{"formula": "Sb_2O≡Ga• centre near the interface of Al2O3 on Ga-terminated GaSb(001)", "case": "0.2 Å into the GaSb from interface 1, the upper cation-terminated (001) face of GaSb against Al2O3, total charge 0, reaction: Ga• + H2 → Ga-H + H", "xc": "DFT (r2SCAN)", "remark": "one path at one site in one model; the released atom ends up bonded, not free; the products have a lower arrangement; not checked against measurements", "ΔEFS vs. DB⁰ + H2(g) [eV]": 0.66}
{"formula": "Sc at the Σ11 (113)[1-10] STGB in fcc Rh", "case": "replacing Rh, 2.78 solute atoms per nm²", "xc": "PBEsol + Landauer transport", "remark": "the same calculation in r2SCAN missed its lab check on pure metals' clean boundaries; may not be converged", "excess specific resistance relative to the clean boundary [fΩ m²]": 0.173, "area-specific resistance [fΩ m²]": 0.375, "mean electron reflection probability [%]": 46.8, "area-normalised Landauer conductance, G/A [×10¹⁵ S/m²]": 1.248}
{"formula": "TiS3 (monolayer, freestanding) with N in place of one inner S atom", "xc": "rev-vdW-DF2", "remark": "such values missed their lab check", "(0/+) defect level above the top of the valence band [eV]": -0.34, "(0/+) defect level below the bottom of the conduction band [eV]": 0.64, "position of the +1/0 defect transition level relative to E_vac [eV]": -5.92, "(-/0) defect level above the top of the valence band [eV]": 0.38, "(-/0) defect level below the bottom of the conduction band [eV]": -0.08, "position of the 0/-1 defect transition level relative to E_vac [eV]": -5.20}
{"formula": "isolated system of one neutral oxygen atom and one neutral selenium atom", "case": "lowest potential curve found, separated-atom asymptote set to zero", "xc": "scalar-relativistic CCSD(T)", "remark": "not checked against measurements", "interatomic potential at 0.45 Å [eV]": 763.9, "interatomic potential at 0.5 Å [eV]": 560.8, "interatomic potential at 0.6 Å [eV]": 321.7, "interatomic potential at 0.7 Å [eV]": 194.4, "interatomic potential at 0.8 Å [eV]": 114.8, "interatomic potential at 0.9 Å [eV]": 64.81}
{"formula": "coherently strained Pd on Al(100)", "xc": "RPBE", "remark": "the same calculation in r2SCAN+rVV10 missed its lab check on wetting; this method wrongly makes the bulk metal magnetic", "per-atom energy of deposited monolayer 1 relative to the unstrained bulk metal (negative if the film wets the substrate) [eV]": -1.14, "energy per atom to add ML 2, referenced to strain-free bulk metal [eV]": 0.15, "energy per atom to add ML 3, referenced to strain-free bulk metal [eV]": 0.06, "formation energy of the first monolayer per unit area, from the bulk metal and the bare substrate [J m⁻²]": -2.20}
{"formula": "gas-phase dissociative electron attachment e⁻ + PdH(acac) → PdH⁻ + acac", "case": "acac: acetylacetonato", "xc": "ωB97M-V//ωB97X-D3(BJ)", "remark": "not checked against measurements", "thermochemical reaction threshold ΔE(0 K) [eV]": 1.40}
{"formula": "hydroxylated monoclinic ZrO2(-111), with 4.5 bridging OH per nm²", "case": "surface Zr atom (bonded to 6 O, and to O of the adsorbate; 1.8 Å below the adsorbate-free surface's top heavy atom) beside the adsorbed product of the step OH* + MeSO3H → O3SMe* + H2O, coverage 0.75 per nm²", "xc": "PBEsol ΔSCF on r²SCAN+rVV10 geometries", "remark": "its lab check passed, but had no case like this; the product may have lower forms; less sure for a transition metal in a compound", "XPS chemical shift of Zr 3d5/2 from the substrate component [eV]": 0.22}
{"formula": "amorphous In2O3", "case": "O atom (neighbours In at 2.11 Å (which has 5 O), In at 2.13 Å (6 O), In at 2.16 Å (6 O), In at 2.44 Å (5 O)), defect-free, quenched sample 4, 1 eV broadening, energy scale calibrated to ZnO's measured peak", "xc": "r²SCAN with half a core hole", "remark": "not checked against measurements; a learned potential made the glass", "absolute height of the 1st of 2 peaks in the oxygen K-edge absorption spectrum [Mb]": 1.47, "σ_abs at O K-edge peak 2 of 2 [Mb]": 0.90}
{"formula": "NiSi2/AlN/NiSi2 stack in short circuit ((0001)-oriented wurtzite film, Si-terminated (001) electrodes)", "case": "8 cation planes thick, fluorite-type NiSi2 strained to fit the film, abrupt single-domain model, planes counted from the interface that the polarization points away from", "xc": "r²SCAN+rVV10", "remark": "not checked against measurements; an electrode reconstructed", "cation–anion polar displacement along the film normal in cation plane 1 [Å]": 0.58, "cation–anion polar displacement along the film normal in cation plane 2 [Å]": 0.60, "cation–anion polar displacement along the film normal in cation plane 3 [Å]": 0.60, "cation–anion polar displacement along the film normal in cation plane 4 [Å]": 0.60, "cation–anion polar displacement along the film normal in cation plane 5 [Å]": 0.60, "cation–anion polar displacement along the film normal in cation plane 6 [Å]": 0.60}
{"formula": "alpha-Al2O3", "sg": "R-3c", "case": "C on Al's site next to interstitial H, charge +1, spin 1/2, about C1 symmetry, nucleus: Al with 6 O at 1.82 to 2.22 Å, 3.23 Å from the atom with the most spin", "xc": "r²SCAN on HSE06 geometries", "remark": "this charge is never the stable one", "e²qQ/h of ²⁷Al [MHz]": 5.32, "N↑ − N↓ in the atom's Voronoi cell [electrons]": 0.006}
{"formula": "bare W(110)", "case": "F atom (bonded to 3 W of the surface; one of 2 alike) of reacted ClF3 (split into Cl (on W) and 3 × F (on W)), coverage 0.88 per nm²", "xc": "RPBE ΔSCF on r²SCAN+rVV10 geometries", "remark": "not checked against measurements; other products may be lower", "F 1s CLS w.r.t. site-averaged Cl-bound F in ClF3(g) (adsorbate-free surface WF added) [eV]": -3.55}
{"formula": "the gas-phase reaction Ru(acac)3 → Ru(acac)2 + acac", "case": "acac: acetylacetonato", "xc": "a collision-limit estimate on ωB97M(2)//PBE0-D3(BJ)", "remark": "not checked against measurements", "upper limit of log10 k∞ (k∞ in s⁻¹) at 200 °C": -16.1, "upper limit of log10 k∞ (k∞ in s⁻¹) at 300 °C": -9.5, "upper limit of log10 k∞ (k∞ in s⁻¹) at 400 °C": -4.8}
{"formula": "P42/nmc tetragonal HfO2 containing 6.25% tin on the metal sites", "case": "film constrained in plane to the (111) net of the polar phase, biaxially strained by 0%, own lowest-energy orientation, alloy modeled by one Hf30Sn2O64 SQS", "xc": "DFT-LDA", "remark": "not checked against measurements", "ε∞ (mean)": 5.17}
{"formula": "CH3C(CH3)O* → CH3C(CH2)O* + H* on N/Ti-terminated TiN(100)", "xc": "optB88-vdW//rev-vdW-DF2", "remark": "not checked against measurements", "reaction energy E_rxn, non-interacting separate adsorbates [eV]": 0.03}
{"formula": "amorphous organosilica (SiCOH) with a quarter of its siloxane linkages replaced by Si-CH2-Si (represented by Si32C16O48H32)", "case": "reaction Si-C + NH3 → Si-NH2 + H-C of one molecule with one Si-C bond, 1.88 Å bond selected for a low-energy activated complex, first shell of 1 O and 3 C for the attacked Si, 2 H and 2 Si for the leaving C, Si–C–neighbor angles 103°, 112°, 120°", "xc": "PBE0-D3(BJ) on r²SCAN+rVV10 geometries", "remark": "barely checked against measurements; the glass is a bond-switching model; probably about 0.2 eV too low, to judge by coupled cluster on molecules", "reaction barrier measured from the free molecule and the empty glass [eV]": 1.54, "Ea (from the molecule's lowest state next to the bond) [eV]": 0.74}
{"formula": "product-side complex on the gas-phase pathway from NH3 + Si(OCH3)(OSiH3)3 to CH3OH + Si(NH2)(OSiH3)3", "case": "singlet; second reactant: a molecular model of a methoxy group; surface modeled: silica", "xc": "ωB97M-V//ωB97X-D3(BJ)", "remark": "not checked against measurements", "enthalpy at 298 K with respect to the infinitely separated reactants [kJ mol⁻¹]": 16.4}
{"formula": "loss of neutral NCO on electron ionization of gas-phase Si(NCO) to leave Si⁺ and 2 free electrons", "xc": "B2GP-PLYP-D3(BJ)//ωB97X-D3(BJ)", "remark": "not checked against measurements", "thermochemical reaction threshold ΔE(0 K) [eV]": 12.76}
{"formula": "pristine (010) facet of Pnma NiSi (smallest lattice constant b)", "case": "surface Ni atom (bonded to H and 5 Si, and to Al of the adsorbate; 0.2 Å above the adsorbate-free surface's top heavy atom) beside intact adsorbed AlH3(NMe3), surface concentration Γ = 0.89 nm⁻²", "xc": "r²SCAN ΔSCF on r²SCAN+rVV10 geometries", "remark": "its lab check passed, but had no case like this; the thin slab distorts; the surface is metastable, as it has a lower form; at best metastable, as a reacted form is lower", "XPS chemical shift of Ni 2p3/2 from the substrate component [eV]": -0.55, "initial-state contribution to the Ni 2p3/2 core-level shift relative to the substrate peak [eV]": -0.35, "final-state term of ΔEB(Ni 2p3/2) relative to the substrate peak [eV]": -0.20}
{"formula": "scandium-doped Hf0.5Zr0.5O2 in the polar Pca2_1 phase, Sc on 6.25% of cation sites with compensating V_O on 1.56% of O sites", "case": "biaxially strained (-3%) (111) film, single Hf15Zr15Sc2O63 SQS, coherent polarization reversal, O-crossing path through Pbcm (cation planes traversed)", "xc": "DFT (PBEsol)", "remark": "not checked against measurements", "energy offset of the reversed-polarization state from the starting state, without dopant migration [meV per formula unit]": 9.9, "spontaneous polarization Ps (half the switched charge along c) [μC/cm2]": 70.6}
{"formula": "bond cleavage in adsorbed AlH2(N(CH3)3) yielding the adsorbates AlH2 and N(CH3)3 on aluminum-terminated Al3Ti(110)", "xc": "harmonic transition-state theory on r²SCAN+rVV10//rev-vdW-DF2", "remark": "the same calculation in rev-vdW-DF2 missed its lab check on barriers", "log10 kf(200 °C) in s⁻¹": 5.8, "log10 kf(300 °C) in s⁻¹": 7.1, "log10 kf(400 °C) in s⁻¹": 8.1, "log₁₀(k_−1/s⁻¹), reverse step, per site with θ = 1 for each reacting adsorbate, T = 300 °C": 8.0}
{"formula": "amorphous mixed oxide of indium, gallium and zinc in the atomic proportions 2:1:1", "case": "O atom (bonded to 2 In and 1 Zn at 1.92 to 2.13 Å), quenched, defect-free, sample ID 2", "xc": "DFT (r2SCAN)", "remark": "such values missed their lab check; a learned potential made the glass", "¹⁷O C_Q [MHz]": 6.21, "electric-field-gradient (EFG) asymmetry η": 0.50}
{"formula": "the gas-phase oxidative addition Ru(chd)(CO)2 + SiH2Cl2 → RuH(SiHCl2)(chd)(CO)2", "case": "chd: 1,3-cyclohexadiene", "xc": "ωB97M-V//ωB97X-D3(BJ)", "remark": "this method missed its lab check on transition metals' reaction enthalpies; a species has a lower, rearranged form; the bond is only partly broken in the product", "enthalpy of reaction at 298 K [kJ mol⁻¹]": -135.3, "ΔGr at 1 bar and 100 °C [kJ mol⁻¹]": -64.8, "ΔGr at 1 bar and 200 °C [kJ mol⁻¹]": -45.3, "ΔGr at 1 bar and 300 °C [kJ mol⁻¹]": -25.9, "ΔGr at 1 bar and 400 °C [kJ mol⁻¹]": -6.6}
{"formula": "AlH2(CH3)(ads) on NiAl(110) with Al/Ni termination", "xc": "r²SCAN+rVV10//rev-vdW-DF2", "remark": "the same calculation in rev-vdW-DF2 missed its lab check", "adsorption energy E_ads (negative = bound) [eV]": -2.56, "formation energy E_f with respect to solid aluminum and gaseous CH4 and H2 [eV]": -0.81}
{"formula": "H3PO4-assisted hydrolysis of the Si–O bond in the SiO2 cluster model Si(OH)3-OSiF3 in aqueous solution", "case": "with 3 extra explicit water molecules and 1 M etchant, via an associative route", "xc": "ωB97M-V/SMD//B3LYP-D4", "remark": "this method missed its lab check; the change with temperature is unreliable", "maximum Gibbs energy rise from the reactants or any minimum to a later transition state at 80 °C [kJ mol⁻¹]": 91.7, "log10 of the reaction rate per bond in 1/s from the Eyring equation at 80 °C with 1 M etchant": -0.7, "maximum Gibbs energy rise from the reactants or any minimum to a later transition state at 160 °C [kJ mol⁻¹]": 110.9, "log10 of the reaction rate per bond in 1/s from the Eyring equation at 160 °C with 1 M etchant": -0.4}
{"formula": "uncovered (111) face of CoSi2 with a terminal silicon–cobalt–silicon trilayer", "case": "Cl atom (in Cl5Si2; bonded to Si; one of 5 alike) of reacted Si2Cl6 (split into Cl5Si2 (on Co) and Cl (on Co and Si)), surface concentration Γ = 0.91 nm⁻²", "xc": "RPBE ΔSCF on r²SCAN+rVV10 geometries", "remark": "its lab check passed, but had no case like this; other products may be lower; a charge-transfer final state, so the main line may lie higher", "EB(Cl 2p3/2) (EF = 0, calibrated to one experimental line) [eV]": 199.12}
{"formula": "substitutional vanadium (V_W) in free-standing ML 2H-WS2 at 4% tensile biaxial strain", "xc": "r²SCAN+rVV10", "remark": "such values missed their lab check", "(-/0) defect level above the top of the valence band [eV]": 0.53, "(-/0) defect level below the bottom of the conduction band [eV]": 0.49, "position of the 0/-1 defect transition level relative to E_vac [eV]": -5.16}
{"formula": "fcc Ir", "sg": "Fm-3m", "case": "V migration by the vacancy mechanism, path: the lowest for long-range travel, on Ir's site, paired with a vacancy of Ir", "xc": "DFT (PBEsol)", "E_mig [eV]": 2.64}
{"formula": "gas-phase dissociation La(vinyl)Cl2 → LaCl2 + C2H3", "xc": "CCSD(T)//ωB97X-D3(BJ)", "remark": "not checked against measurements", "0 K bond dissociation energy [eV]": 3.45}
{"formula": "amorphous HfO2 with 6.7 OH/nm²", "case": "H2O adsorbed on a full inhibitor layer of butylamine (bound by BuNH2 + OH* → C4H10N* + H2O; 4.2 per nm²), 1.19 nm² supercell", "xc": "rev-vdW-DF2//r²SCAN+rVV10", "remark": "r2SCAN+rVV10 missed its lab check on layers' densities and losses; one patch of a glass that a learned potential made", "non-dissociative adsorption energy (negative if bound) [eV]": -0.75}
{"formula": "amorphous InGaZnO4 of low density (5.53 g/cm³)", "case": "O atom (neighbours Ga at 1.87 Å (which has 4 O), Ga at 2.04 Å (4 O), In at 2.16 Å (4 O); 1.81 Å from the defect) at an O vacancy (charge +2; the missing O was bonded to 3 In and 1 Ga; nearest metals Ga at 2.1 Å, In at 2.3 Å, In at 2.6 Å, In at 2.6 Å and Ga at 3.3 Å)", "xc": "r²SCAN ΔSCF", "remark": "not checked against measurements; a learned potential made the glass; includes a lasting rearrangement of the glass; without the cell's charged background, about 0.2 eV higher per unit of positive charge", "ΔBE(O 1s) relative to the O mean in the defect-free film [eV]": 0.81}
{"formula": "NO on Ni-terminated δ-Ni2Si(100), indexed with b < a < c", "xc": "detailed balance with unit sticking on rev-vdW-DF2", "remark": "this method missed its lab check on binding energies", "common logarithm of the desorption rate coefficient k_des in s⁻¹ at 200 °C": -6.6, "common logarithm of the desorption rate coefficient k_des in s⁻¹ at 300 °C": -2.7, "common logarithm of the desorption rate coefficient k_des in s⁻¹ at 400 °C": 0.0}
{"formula": "zincblende Ge0.5Si0.5", "case": "Sr(Ge) defect, under the most favourable growth conditions for the dopant, Δμ_Sr = -1.68 eV and Δμ_Ge = 0 eV relative to the elemental phases", "xc": "r²SCAN with HSE06 band edges", "remark": "not converged with the cell's size; not checked against measurements", "E_f(q = 0, EF = E_VBM) [eV]": 4.96, "E_f(q = -1, EF = E_VBM) [eV]": 5.42, "E_f(q = -2, EF = E_VBM) [eV]": 6.32, "formation energy for EF in the middle of the band gap [eV]": 4.87}